Simulation summary

Task: estimate the HSE06+SOC result for holes in α-molybdenum trioxide.
Answer: Seebeck coefficient S at T = 900 K and doping concentration 1e+18 cm⁻³ 776 uV/K, Seebeck coefficient S at T = 900 K and doping concentration 1e+19 cm⁻³ 578 uV/K, Seebeck coefficient S at T = 900 K and doping concentration 1e+20 cm⁻³ 380 uV/K and Seebeck coefficient S at T = 900 K and doping concentration 1e+21 cm⁻³ 187 uV/K